Simulation summary

According to HSE12s, Cu7Co in #69 has a cell volume per atom of 12.3 Å3/atom.